Computed values

gadolinium ditelluride (GdTe2) (No. 63)
functional: r²SCAN
density: 7.21 g/cm³
energy above competing phases: 39 meV/atom
cohesive energy: 4.21 eV/atom
states at Fermi level: 0.28 per eV per atom

MnAsS (No. 31)
functional: PBE
density: 6.19 g/cm³
energy above competing phases: 14 meV/atom
cohesive energy: 3.71 eV/atom

K3HS2O8 (No. 15)
functional: r²SCAN
density: 2.62 g/cm³
energy above competing phases: 0 meV/atom
cohesive energy: 4.25 eV/atom
experiment: density = 2.59 g/cm³ (monoclinic)

La2Te2S (No. 72)
functional: PBE
density: 5.55 g/cm³
energy above competing phases: 65 meV/atom
cohesive energy: 5.04 eV/atom

K2PbCl6 (P21/c)
functional: r2SCAN+rVV10
density: 3.27 g/cm³
energy above competing phases: -23 meV/atom
cohesive energy: 3.02 eV/atom

Pb2Pd2K (No. 139)
functional: r²SCAN
density: 8.18 g/cm³
energy above competing phases: 45 meV/atom
cohesive energy: 3.23 eV/atom
states at Fermi level: 0.31 per eV per atom

yttrium nickelate (YNiO3) (No. 148)
functional: r2SCAN+U
density: 6.18 g/cm³
energy above competing phases: 47 meV/atom

pyrite cobalt disulphide
functional: PBE
density: 4.89 g/cm³
energy above competing phases: 17 meV/atom
cohesive energy: 4.08 eV/atom
states at Fermi level: 0.34 per eV per atom
experiment: density = 4.8 g/cm³ (cattierite)